Simulation summary

| Formula | System | Method | Remark | Result |
|---|---|---|---|---|
| unsupported (001) nanosheet comprising 6 cationic layers of orthorhombic Pca21-HfO₂ | polar axis c, 1×2 cell, with 2 × (OH⁻ added on the positive face and H⁺ added on the negative face), doped with 1 N for O and 1 F for O per 52 Å² cell, dopants in the outermost cation layer at the polarization's positive face | one-shot HSE06 on r2SCAN+rVV10 orbitals and geometries | not checked against measurements; includes a lasting rearrangement of the host; sensitive to the arrangement of H; the k-mesh can miss a band edge | IP of the P+ surface 7.41 eV; E_vac − E_VBM at the negative polar surface 6.57 eV; EA (positive polar face) 2.21 eV; electron affinity χ of the negatively poled surface 1.38 eV; calculated bandgap (counting any surface states) 5.20 eV |
| a free-standing (100) film of 12 cation layers cut from polar orthorhombic (Pca21) Hf0.5Zr0.5O2 | polar axis c, Hf and Zr in alternate planes, bare | r2SCAN+rVV10 | the same calculation in HSE06 missed its lab check; the k-mesh can miss a band edge | IP (bulk VBM, P⁺ surface) 7.67 eV; IE from the bulk valence band edge (P⁻ face) 8.13 eV |
| unsupported (110) slab of rutile SnO₂ (space group P42/mnm) containing 4 cation layers | +2% in-plane biaxial strain, unpassivated | r2SCAN+rVV10 | not checked against measurements; the k-mesh can miss a band edge | mean ionization potential (IP) of the top and bottom surfaces 7.74 eV; EA (average of both surfaces) 6.54 eV; calculated bandgap (counting any surface states) 1.20 eV |
| a free-standing (010) film of 6 cation layers cut from polar orthorhombic (Pca21) ZrO2 | polar axis c, with 2 × (O added as a peroxide) on each face per 27 Å² cell | HSE06 on r2SCAN+rVV10 geometries | this method missed its lab check; the k-mesh can miss a band edge | average bulk-referenced IP of the two surfaces 10.24 eV |
| unsupported (101̄0) nanosheet of 6 cation layers taken from the wurtzite polymorph of GaN (P6_3mc) | (2×1) cell, 2 NH₃(ads)/33 Å² on each side | r2SCAN+rVV10 | the same calculation in HSE06 missed its lab check; sensitive to the arrangement of H; the k-mesh can miss a band edge | average bulk-referenced IP of the two surfaces 5.33 eV |
| a free-standing (100) film of 6 cation layers cut from θ (C2/m) Al2O3 | indexed on a 11.8 × 2.9 × 5.6 Å cell, in-plane lattice relaxed, with areas as cut, bare | one-shot HSE06 on r2SCAN+rVV10 orbitals and geometries | not checked against measurements; the k-mesh can miss a band edge | mean ionization potential (IP) of the top and bottom surfaces 8.03 eV; EA (average of both surfaces) 1.74 eV; calculated bandgap (counting any surface states) 6.29 eV |
| free-standing (11-20) film of 8 cation layers cut from hexagonal (P-3m1) La2O3 | indexed with a = 3.9 Å, b = 3.9 Å, c = 6.1 Å, no adsorbates | HSE06 on r2SCAN+rVV10 geometries | this method missed its lab check; the k-mesh can miss a band edge | average bulk-referenced IP of the two surfaces 4.94 eV |
| a free-standing (0001) film of 6 cation layers cut from wurtzite (P63mc) AlN | 2×2 cell, with 3 × (F⁻ added on the positive face and H⁺ added on the negative face) per 33 Å² cell | HSE06 on r2SCAN+rVV10 geometries | not checked against measurements; sensitive to the arrangement of H; the k-mesh can miss a band edge | IP of the P+ surface 9.98 eV; E_vac − E_VBM at the negative polar surface 4.45 eV; EA (positive polar face) 6.32 eV; electron affinity χ of the negatively poled surface 0.80 eV; calculated bandgap (counting any surface states) 3.65 eV |
| unsupported (100) nanosheet of 4 cation layers taken from cubic rock-salt ZnO (Fm-3m) | bare surfaces | r2SCAN+rVV10 | the same calculation in HSE06 missed its lab check; the k-mesh can miss a band edge | average bulk-referenced IP of the two surfaces 5.29 eV |
| unsupported (001) nanosheet comprising 6 cationic layers of orthorhombic Pca21-ZrO₂ | polar axis c, 1×2 cell, with 2 × (OH⁻ added on the positive face and H⁺ added on the negative face), doped with 1 Ti for Zr per 53 Å² cell, dopants in the middle layers | one-shot HSE06 on r2SCAN+rVV10 orbitals and geometries | not checked against measurements; sensitive to the arrangement of H; the k-mesh can miss a band edge | IP of the P+ surface 7.52 eV; E_vac − E_VBM at the negative polar surface 6.57 eV; EA (positive polar face) 2.33 eV; electron affinity χ of the negatively poled surface 1.37 eV; calculated bandgap (counting any surface states) 5.20 eV |
| t-Hf₀.₅Zr₀.₅O₂ (101) slab in vacuum (P42/nmc, 6 cation layers) | indexed on a 3.6 × 3.6 × 5.2 Å cell, Hf and Zr in alternate planes, bare, doped with 1 Ti for Hf per 45 Å² cell, dopants in the second cation layer | one-shot HSE06 on r2SCAN+rVV10 orbitals and geometries | not checked against measurements; the k-mesh can miss a band edge | vacuum level on the side nearer the dopants minus the valence band edge energy 7.90 eV; ionization potential on the side away from the dopants 7.84 eV; electron affinity Eea of the film face nearer the dopant atoms 2.79 eV; far-side electron affinity 2.73 eV; calculated bandgap (counting any surface states) 5.11 eV |
| unsupported (100) nanosheet comprising 6 cationic layers of orthorhombic Pca21-ZrO₂ | polar axis c, 1×2 cell, bare, doped with 2 Y for Zr and 1 O vacancy per 51 Å² cell, dopants in the middle layers | r2SCAN+rVV10 | not checked against measurements; the doped film is only metastable; the k-mesh can miss a band edge | E_vac − E_VBM at the surface with the higher E_vac 7.58 eV; ionisation potential referenced to the lower of the two faces' vacuum levels 7.25 eV; EEA on the high-vacuum-level side of the film 3.88 eV; χ (surface with lower E_vac) 3.54 eV; calculated bandgap (counting any surface states) 3.70 eV |
| a free-standing (001) film of 6 cation layers cut from polar orthorhombic (Pca21) Hf0.5Zr0.5O2 | polar axis c, Hf and Zr in alternate planes, 1×2 cell, with 2 × (OH⁻ added on the positive face and H⁺ added on the negative face), doped with 1 Ge for Hf per 53 Å² cell, dopants in the outermost cation layer at the polarization's negative face | r2SCAN+rVV10 | not checked against measurements; includes a lasting rearrangement of the host; sensitive to the arrangement of H; the k-mesh can miss a band edge | IP of the P+ surface 6.79 eV; E_vac − E_VBM at the negative polar surface 7.12 eV; EA (positive polar face) 2.64 eV; electron affinity χ of the negatively poled surface 2.97 eV; calculated bandgap (counting any surface states) 4.15 eV |
| brookite TiO₂(100) (Pbca, free-standing slab, 6 cation layers) | indexed in a 9.2 × 5.4 × 5.1 Å basis, double-sided H₂O adsorption, 1 per side per 28 Å² cell | r2SCAN+rVV10 | the same calculation in HSE06 missed its lab check; sensitive to the arrangement of H; the k-mesh can miss a band edge | average bulk-referenced IP of the two surfaces 7.44 eV |
| self-standing CeO₂(100) film of 6 cationic layers derived from the bulk Fm-3m fluorite structure | with 2 adsorbed H₂O per face in a 29 Å² surface unit cell | HSE06 on r2SCAN+rVV10 geometries | not checked against measurements; sensitive to the arrangement of H; the k-mesh can miss a band edge | mean ionization potential (IP) of the top and bottom surfaces 7.03 eV; EA (average of both surfaces) 3.47 eV; calculated bandgap (counting any surface states) 3.56 eV |